DFT results

Q: What does r²SCAN give for tetragonal Zr4Zn (space group I4/m, No. 87)?
A: The ρλ product along the least favorable axis is 16.8 ×10⁻¹⁶ Ω m² and the current spin polarization is 7 %.

Q: What does r²SCAN give for orthorhombic Y2Cu2Al (space group Immm, No. 71)?
A: The ρλ product along the least favorable axis is 18.6 ×10⁻¹⁶ Ω m² and the current spin polarization is -7 %.

Task: estimate the r²SCAN result for YbAg2 (space group Imma).
Answer: ρλ product along the least favorable axis 21.1 ×10⁻¹⁶ Ω m²

Q: What does r²SCAN give for Hf5NiSb3 (space group P63/mcm)?
A: The ρλ product along the least favorable axis is 31.3 ×10⁻¹⁶ Ω m².

Task: estimate the r²SCAN result for orthorhombic NiRh5 (space group Pmmm, No. 47).
Answer: ρλ product along the least favorable axis 10.9 ×10⁻¹⁶ Ω m²

Task: estimate the r²SCAN result for Y5Ru2Pt (space group I4/mcm).
Answer: ρλ product along the least favorable axis 31.4 ×10⁻¹⁶ Ω m² and current spin polarization -2 %

Q: What does r²SCAN give for hexagonal Zr5Sn3S (space group P63/mcm, No. 193)?
A: The ρλ product along the least favorable axis is 44.8 ×10⁻¹⁶ Ω m².

Q: What does r²SCAN+rVV10 give for monoclinic CrSb2S6 (space group C2/m, No. 12)?
A: The ρλ product along the least favorable axis is 948 ×10⁻¹⁶ Ω m².

Q: What does r²SCAN give for hexagonal MgHfGa (space group P63/mmc, No. 194)?
A: The ρλ product along the least favorable axis is 41.4 ×10⁻¹⁶ Ω m².

Task: estimate the r²SCAN result for UPtSn (space group P-62m).
Answer: ρλ product along the least favorable axis 41.4 ×10⁻¹⁶ Ω m²

Task: estimate the r²SCAN result for BaPtZnGe2 (space group I-4m2).
Answer: ρλ product along the least favorable axis 21.1 ×10⁻¹⁶ Ω m²

Q: What does r²SCAN give for tetragonal Sc3NbCo4 (space group I4/mmm, No. 139)?
A: The ρλ product along the least favorable axis is 20.6 ×10⁻¹⁶ Ω m² and the current spin polarization is 41 %.

Q: What does r²SCAN give for tetragonal Ca2Ir3AgGe4 (space group P-4m2, No. 115)?
A: The ρλ product along the least favorable axis is 24.5 ×10⁻¹⁶ Ω m².

Q: What does r²SCAN give for orthorhombic Pd2Pt7CuSb2 (space group Cmmm, No. 65)?
A: The ρλ product along the least favorable axis is 20.2 ×10⁻¹⁶ Ω m².

Q: What does r²SCAN give for orthorhombic Sr3Sn4 (space group Immm, No. 71)?
A: The ρλ product along the least favorable axis is 50.5 ×10⁻¹⁶ Ω m².

Task: estimate the r²SCAN result for tetragonal Pd6SnTe2 (space group I4mm, No. 107).
Answer: ρλ product along the least favorable axis 71.5 ×10⁻¹⁶ Ω m²

Task: estimate the r²SCAN result for tetragonal La2Ir3PtSb4 (space group P-4m2, No. 115).
Answer: ρλ product along the least favorable axis 31.3 ×10⁻¹⁶ Ω m²

Task: estimate the r²SCAN result for La2Ag3Zn (space group Pmm2).
Answer: ρλ product along the least favorable axis 19.3 ×10⁻¹⁶ Ω m²

Q: What does r²SCAN give for monoclinic Y4RhSnGe4 (space group C2/m, No. 12)?
A: The ρλ product along the least favorable axis is 54.9 ×10⁻¹⁶ Ω m².

Q: What does r²SCAN give for tetragonal Sc2Ag (space group I4/mmm, No. 139)?
A: The ρλ product along the least favorable axis is 31.1 ×10⁻¹⁶ Ω m² and the current spin polarization is -16 %.

Q: What does r²SCAN give for monoclinic Y2RuSi (space group P21/m, No. 11)?
A: The ρλ product along the least favorable axis is 38.8 ×10⁻¹⁶ Ω m².

Task: estimate the r²SCAN result for tetragonal Ta5Mo4Fe (space group P4/mmm, No. 123).
Answer: ρλ product along the least favorable axis 24.0 ×10⁻¹⁶ Ω m²

Q: What does r²SCAN give for monoclinic LaMg3Ni2 (space group C2/m, No. 12)?
A: The ρλ product along the least favorable axis is 22.1 ×10⁻¹⁶ Ω m².

Q: What does r²SCAN give for orthorhombic YScAu6 (space group Pmm2, No. 25)?
A: The ρλ product along the least favorable axis is 20.4 ×10⁻¹⁶ Ω m².

Task: estimate the r²SCAN result for monoclinic MgPdPt4 (space group P21/m, No. 11).
Answer: ρλ product along the least favorable axis 13.5 ×10⁻¹⁶ Ω m²

Q: What does r²SCAN give for orthorhombic Y4GaGeN (space group Cmcm, No. 63)?
A: The ρλ product along the least favorable axis is 144 ×10⁻¹⁶ Ω m².

Task: estimate the r²SCAN result for rhombohedral Ag6Zn2Al3 (space group R-3m, No. 166).
Answer: ρλ product along the least favorable axis 14.6 ×10⁻¹⁶ Ω m²

Task: estimate the r²SCAN result for rhombohedral Sr2Cu15Zn2 (space group R-3m, No. 166).
Answer: ρλ product along the least favorable axis 15.8 ×10⁻¹⁶ Ω m²

Q: What does r²SCAN give for La4Ir4Ge3 (space group C2/c)?
A: The ρλ product along the least favorable axis is 53.2 ×10⁻¹⁶ Ω m².

Q: What does r²SCAN give for tetragonal TiCo3Ir2Al2 (space group P-4m2, No. 115)?
A: The ρλ product along the least favorable axis is 39.1 ×10⁻¹⁶ Ω m² and the current spin polarization is 84 %.

Task: estimate the r²SCAN result for orthorhombic Cu3Au2Zn8 (space group Cmmm, No. 65).
Answer: ρλ product along the least favorable axis 11.6 ×10⁻¹⁶ Ω m²

Q: What does r²SCAN+rVV10 give for Ag2GaTeSe4 (space group P1)?
A: The ρλ product along the least favorable axis is 89.3 ×10⁻¹⁶ Ω m².